Within DFT-r2SCAN, Zr$_{6}$SiTe$_{2}$ [P$\bar{6}$2m] is found to have a nearest neighbours (Zr–Si) of 2.68 Å and a nearest neighbours (Zr–Te) of 2.93 Å.
SrMg$_{6}$Ni$_{6}$ [Immm] was studied in DFT-r2SCAN, where its resistivity times mean free path along worst axis equals 17.3 ×10⁻¹⁶ Ω m².
Within r2SCAN+U, KMn$_{2}$O(HPO$_{4}$)(PO$_{4}$) [P2$_{1}$/m] is found to have an elastic constant (C46) of -9.3 GPa.
Within DFT-r2SCAN, ScRuPdAl [Pmmm] is found to have a colour CIELAB (L*) of 77, a colour CIELAB (a*) of -1, a colour CIELAB (b*) of 6 and a colour CIELAB (C*) of 6.
Within DFT-r2SCAN, antiperovskite Mn3CuN [Pm-3m] is found to have an energy of formation of -0.32 eV per atom.
CuF$_{2}$ [Pbca] was studied in DFT-r2SCAN, where its energy of formation equals -1.82 eV per atom. Measurements on CuF2 (monoclinic, P21/c) find a formation enthalpy of -1.862 eV/atom (298 K).
Within r2SCAN shifted to the HSE06 gap, Lu2Si2O7 [P21/c] is found to have an onset of direct absorption at 1 per μm of 7.18 eV, a calculated onset above band gap of 0.49 eV, an onset of direct absorption at 10 per μm of 8.10 eV, a direct absorption at 589 nm of 0.00 per μm and an efficiency of an ideal solar cell 0.5 μm thick by direct absorption of 0.0 %.
LiBC [P6$_{3}$/mmc] was studied in DFT-r2SCAN, where its mean Bader charge (Li) equals 0.87 e, its mean Bader charge (B) equals 1.78 e and its mean Bader charge (C) equals -2.65 e.
Within DFT-r2SCAN, InGaF$_{6}$ [P$\bar{3}$1c] is found to have a mean Bader charge (In) of 2.26 e, a mean Bader charge (Ga) of 2.23 e and a mean Bader charge (F) of -0.75 e.
Within r2SCAN+rVV10, LiH$_{4}$IO$_{6}$·H$_{2}$O [P$\bar{1}$] is found to have a mean Bader basin volume (Li) of 3.0 Å³, a mean Bader basin volume (H) of 1.6 Å³, a mean Bader basin volume (I) of 8.5 Å³ and a mean Bader basin volume (O) of 15.7 Å³.
Within DFT-r2SCAN, YCu$_{3}$Zn$_{2}$ [Cmmm] is found to have an electrons per atom (filled shells, Y 4d) of 2.5, a band centre from the Fermi level (filled shells, Y 4d) of -2.29 eV, an electrons per atom (filled shells, Cu 3d) of 9.8, a band centre from the Fermi level (filled shells, Cu 3d) of -3.22 eV, an electrons per atom (filled shells, Zn 3d) of 10 and a band centre from the Fermi level (filled shells, Zn 3d) of -7.47 eV.
Within r2SCAN+rVV10, NaSCN·2H$_{2}$O [P$\bar{1}$] is found to have a mean Bader charge (Na) of 0.89 e, a mean Bader charge (C) of 0.53 e, a mean Bader charge (O) of -1.25 e, a mean Bader charge (N) of -1.43 e, a mean Bader charge (H) of 0.60 e and a mean Bader charge (S) of 0.10 e.
Within DFT-r2SCAN, Li$_{3}$Rh$_{2}$Ga$_{3}$ [R3m] is found to have a mean Bader charge (Li) of 0.84 e, a mean Bader charge (Rh) of -1.29 e and a mean Bader charge (Ga) of 0.02 e.
Within DFT-r2SCAN, AgBe4SbO7 [P63mc] is found to have an electron density of states mass of 0.39 m_e, an effective density of conduction states at 300 K of 6e+18 per cm³, a distance to the next conduction band of 0.67 eV, a hole mass of 3.1 m_e, a hole density of states mass of 20 m_e and an effective density of valence states at 300 K of 2.2e+21 per cm³.
ζ′-Ag$_{2}$Ga was studied in DFT-r2SCAN, where its elastic constant (C11) equals 143 GPa, its elastic constant (C12) equals 79.1 GPa, its elastic constant (C13) equals 70.9 GPa, its elastic constant (C33) equals 148 GPa and its elastic constant (C44) equals 20.1 GPa.
Within r2SCAN+rVV10, LuO(IO3) [Pca21] is found to have a quadrupole coupling size (I) of 964 MHz and a highest NQR line (I) of 288 MHz.